| formula | symmetry | case | theory | isotropic hyperfine interaction with the oxygen-17 nucleus [MHz] | axial component of the ¹⁷O hyperfine tensor, (A∥ − A_iso)/2 [MHz] | ¹⁷O nuclear quadrupole coupling e²Qq/h [MHz] | N↑ − N↓ in the atom's Voronoi cell [electrons] |
|---|---|---|---|---|---|---|---|
| baddeleyite-type hafnium oxide | - | Ru incorporated on the Hf sublattice (Ru_Hf), charge 0, spin 1, about C1 symmetry, nucleus: O with 1 Ru at 2.11 Å and 3 Hf at 2.15 to 2.27 Å, 2.11 Å from the atom with the most spin | DD-PBE0 on HSE06 geometries | -6.39 | 2.42 | -2.76 | 0.048 |
| alpha-quartz silica | P3_221 | F–vacancy defect pair (F_O–V_O), charge 0, spin 1/2, about C1 symmetry, nucleus: O with 2 Si at 1.62 to 1.65 Å, 1.65 Å from the atom with the most spin, the higher in isotropic coupling's size of 2 such | PBEsol on HSE06 geometries | -8.86 | -9.14 | -5.05 | 0.057 |